Compound & Case & Functional & Remark & ¹⁷O NMR quadrupolar coupling parameter C_Q [MHz] \\
\hline
amorphous InGaZnO4 with a low mass density of 5.24 g cm⁻³ & O atom (bonded to 2 In and 1 Ga; 2.09 Å from the defect) at interstitial H (charge -1; as a hydroxyl; nearest metals Zn at 2.7 Å, In at 2.7 Å, Ga at 3.0 Å, Ga at 3.1 Å and In at 3.2 Å) & HSE06 on r2SCAN geometries & such values missed their lab check; a learned potential made the glass; metals trap two of the electrons, and in HSE06 such forms are almost never as stable as charge +1; includes a lasting rearrangement of the glass & 4.72 \\